Calculated properties

crystal & space group & system & method & remark & result \\
\hline
CaIn$_{2}$PbCl$_{6}$ & R3 & - & r2SCAN & - & hole mass (harmonic mean over directions) 2.630 m_e \\
ZnSeO4 & I41/a & - & rev-vdW-DF2 & - & median energy of the optical transitions 8.292 eV \\
Mg$_{3}$CdZn$_{2}$Se$_{6}$ & Cm & at the lattice parameters of Mg$_{3}$CdZn$_{2}$S$_{6}$ & PBEsol & - & calculated smallest direct gap 2.158 eV \\
Pt$_{3}$Pd$_{2}$Cu & P$\bar{3}$m1 & - & PET-OMat-S (machine-learned potential) & - & bulk modulus 203 GPa \\
Ba2Ca2Ag4BiSb3 & Cm & - & PET-MAD-S 1.6 (machine-learned potential) & without LO-TO splitting & highest zone-center phonon frequency 171 cm⁻¹ \\
CaTiIrAl & P4/nmm & -1% biaxial strain in the (110) plane & SCAN+rVV10 & - & calculated band gap 0.00 eV \\
W3TaS8 & P-6m2 & - & rev-vdW-DF2 & - & volume 18.3 Å³ per atom \\
Pd$_{4}$Ni$_{4}$Pt & I4/mmm & - & HSE06 & doubtful: it includes the strain energy of another functional's geometry & formation energy -0.19 eV per atom \\